Calculated properties

decomposition of surface-bound CH₃C(O)CHC(O)CH₂O to surface-bound CH₃C(O)CHC(O)CHO and hydrogen adatom on Cu(111) / optB88-vdW//rev-vdW-DF2 (remark: not checked against measurements) / reaction energy (each species adsorbed separately): 0.49 eV
decomposition of surface-bound CH₂CHOH to surface-bound CH₂COH and hydrogen adatom on Rh(111) / RPBE//rev-vdW-DF2 (remark: not checked against measurements) / reaction energy (each species adsorbed separately): -0.29 eV
reaction Ta((CH3)3CN)(N(CH3)2)2N* → Ta((CH3)3CN)(N(CH3)2)2* + N* on N-terminated ε-TaN(10-11) / r2SCAN+rVV10//rev-vdW-DF2 (remark: this method puts whole depositions too far uphill) / reaction energy (each species adsorbed separately): -0.32 eV
bare TiN(100), reaction SiPh(OMe)3 → C9H13O3Si* + H* (by C-H scission, with the H going to the surface's N; SiPh(OMe)3 = trimethoxy(phenyl)silane), 1.16 nm² cell / rev-vdW-DF2//r2SCAN+rVV10 (remark: not checked against measurements) / reaction energy (from the separated reactants to the adsorbed products): -0.89 eV
the reaction Al(N(CH3)2)F2* → AlF2* + N(CH3)2* on Al-terminated Al3Ti(110) / optB88-vdW//rev-vdW-DF2 (remark: this method puts whole depositions too far uphill) / reaction energy (each species adsorbed separately): 0.43 eV
amorphous SiO₂ surface with 1.4 free OH/nm², etch step (*O)3Si(OH) + HF(g) → (*O)2SiF(OH) + *OH (HF breaking the Si-O back bond, with a neighbouring group of the surface as the proton's relay), four-coordinate Si site, Si-O = 1.62/1.63/1.65/1.66 Å in the initial state, 1.63 Å bond dissociates, 1.45 nm² periodic cell / RPBE//r2SCAN+rVV10 (remark: not checked against measurements; one patch of a glass that a learned potential made; one site of one small amorphous model; other bonds change too; the surface is metastable, as it has a lower form) / reaction energy (from the separated reactants to the product): -0.74 eV
reaction MoCp(CO)* → Mo(CO)* + (Cp)* on Mo(110) / optB88-vdW//rev-vdW-DF2 (remark: this method puts whole depositions too far uphill; close to its periodic image, so may depend on the cell's size) / reaction energy (each species adsorbed separately): 0.27 eV
the reaction Ru(C6H6)(tmm)* → Ru(CH2C(CH)CH2)(C6H6)* + H* on Ru(0001), tmm: trimethylenemethane / optB88-vdW//rev-vdW-DF2 (remark: this method puts whole depositions too far uphill) / reaction energy (each species adsorbed separately): -2.54 eV
the reaction PF2* → PF* + F* on Si-terminated Mo3Si(110) / RPBE//rev-vdW-DF2 (remark: not checked against measurements) / reaction energy (each species adsorbed separately): -0.51 eV
bare W(110), reaction MoCl5 → MoCl4* + Cl* at a full inhibitor layer of CF3COOH (bound by CF3COOH → C2OF3* + O* + ½ H2; 3.4 per nm²), 1.48 nm² cell / rev-vdW-DF2//r2SCAN+rVV10 (remark: not checked against measurements) / reaction energy (from the separated reactants to the adsorbed products): -0.64 eV
Nb(CH₃O)₅* → Nb(CH₃O)₄* + CH₃O* on Si-terminated NbSi₂(101̄2) / RPBE//rev-vdW-DF2 (remark: this method puts whole depositions too far uphill) / reaction energy (each species adsorbed separately): -0.76 eV
amorphous Al2O3 with 7.2 OH per nm², reaction [C6H5N]H* + Ru(EtCp)2 → [C6H5N]Ru(EtCp)* + EtCpH (Ru(EtCp)2 = bis(ethylcyclopentadienyl)ruthenium) at a full inhibitor layer of aniline (bound by aniline + OH* → C6H6N* + H2O; 4.5 per nm²), less one molecule per cell,, 1.11 nm² cell / HSE06-D3(BJ)//r2SCAN+rVV10 (remark: not checked against measurements; one patch of a glass that a learned potential made; the slab has a lower form) / reaction energy (from the separated reactants to the adsorbed products): 2.54 eV / reaction energy (from the separated reactants to the separated products): 2.44 eV
NH* + O* → OH* + N* on the mixed aluminum–scandium-terminated (111) surface of Al₃Sc / optB88-vdW//rev-vdW-DF2 (remark: not checked against measurements) / reaction energy (each species adsorbed separately): 1.53 eV
CCC* → C2* + C* step on the tetragonal MoSi₂(112) surface with Si termination / RPBE//rev-vdW-DF2 (remark: not checked against measurements; the surface itself rearranges) / reaction energy (each species adsorbed separately): 1.15 eV
H/Si(110) surface, H-covered everywhere but the reaction site, reaction Cl* + H* → HCl(g) (recombinative desorption) at two top atoms that surface each other across a trough (Si-Cl and Si-H), slab model with a 1.25 nm² lateral cell / r2SCAN+rVV10 (remark: not checked against measurements) / reaction energy (to the separated products): 3.12 eV / reaction energy (to the adsorbed products, before desorption): 2.89 eV / desorption energy of the gaseous product: 0.22 eV
H loss from CH₃NH* to give CH₃N* and H* on Si-terminated C49-TiSi₂(021) (a axis shortest, b axis longest) / RPBE//rev-vdW-DF2 (remark: not checked against measurements) / reaction energy (each species adsorbed separately): 0.22 eV
hydroxylated (1̄11) surface of monoclinic ZrO₂, bearing 4.5 bridging OH groups per square nanometre, reaction OH* + aniline → NHPh* + H2O (surface group's replacement), slab model with a 1.33 nm² lateral cell / HSE06-D3(BJ)//r2SCAN+rVV10 (remark: not checked against measurements; the product isn't quite the equation's) / reaction energy (from the separated reactants to the separated products): -0.19 eV / reaction energy (from the separated reactants to the adsorbed products, before desorption): -1.41 eV / desorption energy of the gaseous product: 1.22 eV
surface dissociation step CHNH* + * → HCN* + H* on Co/Si-terminated CoSi₂(110) / RPBE//rev-vdW-DF2 (remark: not checked against measurements) / reaction energy (each species adsorbed separately): 0.73 eV
amorphous HfO₂ with 6.7 OH per 100 Å² of surface, reaction O-H* + SiMe3(OMe) → O-SiMe3* + MeOH (SiMe3(OMe) = methoxytrimethylsilane), 1.19 nm² of surface per supercell / HSE06-D3(BJ)//r2SCAN+rVV10 (remark: not checked against measurements; one patch of a glass that a learned potential made) / reaction energy (from the separated reactants to the adsorbed products): -1.20 eV / reaction energy (from the separated reactants to the separated products): -0.53 eV / desorption energy of the gaseous product: 0.67 eV
reaction acac* → CH3C(O)CC(CH3)O* + H* on Ru/Si-terminated CsCl-type RuSi(110), acac: acetylacetonate / rev-vdW-DF2 (remark: not checked against measurements) / reaction energy (each species adsorbed separately): -0.08 eV
amorphous MoO₃ with an OH density of 4.1 nm⁻², as a model of native Mo oxide, reaction O-H* + MoO2Cl2 → O-MoO2Cl* + HCl at a full inhibitor layer of aniline (bound by aniline + OH* → C6H6N* + H2O; 2.7 per nm²), 1.46 nm² of surface per supercell / r2SCAN+rVV10 (remark: not checked against measurements; one patch of a glass that a learned potential made) / reaction energy (from the separated reactants to the adsorbed products): -0.55 eV / reaction energy (from the separated reactants to the separated products): -0.08 eV
dissociation step *CH₂NH → *CH₂ + *NH on the (110) facet of IrAl terminated by both Al and Ir / r2SCAN+rVV10//rev-vdW-DF2 (remark: not checked against measurements) / reaction energy (each species adsorbed separately): 0.05 eV